{"formula": "silicon(IV) oxide", "sg": "I-4m2", "case": "(100)-plane biaxial strain: -0.75%", "xc": "DFT (PBEsol)", "remark": "doubtful", "harmonic mean of the directional hole effective masses [m0]": 1.971}
{"formula": "Pb2Se2VO8Cl", "sg": "P21", "case": "at 6 GPa", "xc": "DFT-LDA", "remark": "doubtful", "harmonic mean of the directional hole effective masses [m0]": 2.601}
{"formula": "HfZr2O6", "sg": "C2", "xc": "DFT (PBEsol)", "remark": "doubtful", "harmonic mean of the directional hole effective masses [m0]": 2.116}
{"formula": "BaAl2ZrO6", "sg": "P4/mmm", "xc": "r2SCAN meta-GGA", "harmonic mean of the directional hole effective masses [m0]": 1.823}
{"formula": "Cd3Zn3S5Se", "sg": "P3m1", "case": "+2% strain applied along the [11-20] axis", "xc": "DFT (PBEsol)", "harmonic mean of the directional hole effective masses [m0]": 0.339, "E_strained − E_unstrained [meV/atom]": 1.574, "uniaxial normal stress (compression negative) [GPa]": 1.198}
{"formula": "WMoS4", "case": "sheet, +1% in-plane uniaxial strain perpendicular to the shortest lattice vector", "xc": "DFT (PBE)", "harmonic mean of the directional hole effective masses [m0]": 0.479}
{"formula": "Pb2InSbO6", "sg": "P4/mmm", "xc": "AM05", "remark": "doubtful", "harmonic mean of the directional hole effective masses [m0]": 0.655}
{"formula": "Li6PAs", "sg": "P-6m2", "case": "(10-10)-plane biaxial strain: +4.5%", "xc": "SCAN", "harmonic mean of the directional hole effective masses [m0]": 0.492, "E_strained − E_unstrained [meV/atom]": 17.22, "average in-plane stress (tensile positive) [GPa]": 3.682}